First-principles data

formula & space group & method & electron effective mass in the ab plane [m_e] & electron effective mass me* along the c direction [m_e] \\
\hline
tetragonal CuNiTeO6 & #102 & r2SCAN+U & 0.95 & 3.0 \\